First-principles data

Formula & Symmetry & Method & Result \\
\hline
monoclinic K₃HgF₇ & Cm & DFT-r2SCAN & nearest neighbours (Hg–F) 2.09 Å; nearest neighbours (F–F) 2.42 Å; nearest neighbours (K–F) 2.56 Å \\
orthorhombic Zr₃Ni₅ & Cmcm & DFT-r2SCAN & nearest neighbours (Ni–Ni) 2.36 Å; nearest neighbours (Zr–Ni) 2.53 Å \\
Na2Nb3F9 & C2/m & DFT-r2SCAN & nearest neighbours (Nb–F) 2.06 Å; nearest neighbours (Na–F) 2.26 Å \\
tetragonal Rb₂IrBr₄F₂ & I4/mmm & r2SCAN+rVV10 & nearest neighbours (Ir–F) 1.94 Å; nearest neighbours (Ir–Br) 2.48 Å; nearest neighbours (Rb–Br) 3.49 Å \\
monoclinic K₃ScCl₆ & P2₁/c & r2SCAN+rVV10 & nearest neighbours (Sc–Cl) 2.46 Å; nearest neighbours (K–Cl) 2.96 Å \\
monoclinic LiAg₃Mn₂O₆ & C2/m & r2SCAN+U & nearest neighbours (Mn–O) 1.91 Å; nearest neighbours (Li–O) 2.06 Å; nearest neighbours (Ag–O) 2.08 Å \\
cubic Mn₂RuSi & F4̄3m & DFT-r2SCAN & nearest neighbours (Mn–Mn) 2.55 Å; nearest neighbours (Mn–Ru) 2.55 Å; nearest neighbours (Mn–Si) 2.55 Å \\
pyrochlore Yb₂Mn₂O₇ & - & r2SCAN+U & nearest neighbours (Mn–O) 1.91 Å; nearest neighbours (Yb–O) 2.13 Å \\
rhombohedral SrZrP₂ & R3m & DFT-r2SCAN & nearest neighbours (Zr–P) 2.68 Å; nearest neighbours (Sr–P) 3.01 Å \\
monoclinic Rb₃K₂InBr₆ & C2/m & r2SCAN+rVV10 & nearest neighbours (K–Br) 3.28 Å; nearest neighbours (In–Br) 3.31 Å; nearest neighbours (Rb–Br) 3.39 Å \\
monoclinic AgZrVO₅ & C2/c & DFT-r2SCAN & nearest neighbours (V–O) 1.70 Å; nearest neighbours (Zr–O) 2.03 Å; nearest neighbours (Ag–O) 2.22 Å \\
Tl4SeS2 & Cmcm & r2SCAN+rVV10 & nearest neighbours (Tl–S) 2.56 Å; nearest neighbours (Tl–Se) 2.71 Å \\
rhombohedral La₃NiRh₈ & R3̄m & DFT-r2SCAN & nearest neighbours (Rh–Rh) 2.62 Å; nearest neighbours (Ni–Rh) 2.65 Å; nearest neighbours (La–Rh) 3.04 Å \\
monoclinic CsTlSnO₃ & C2/c & DFT-r2SCAN & nearest neighbours (Sn–O) 1.94 Å; nearest neighbours (Tl–O) 2.77 Å; nearest neighbours (Cs–O) 2.84 Å \\
Y3ScC2S2 & P3m1 & DFT-r2SCAN & nearest neighbours (Sc–C) 2.43 Å; nearest neighbours (Y–C) 2.49 Å; nearest neighbours (Sc–S) 2.71 Å; nearest neighbours (Y–S) 2.83 Å \\
orthorhombic BaYAgSeS₂ & Cmcm & r2SCAN+rVV10 & nearest neighbours (Ag–S) 2.50 Å; nearest neighbours (Ag–Se) 2.62 Å; nearest neighbours (Y–S) 2.81 Å; nearest neighbours (Ba–Se) 3.18 Å \\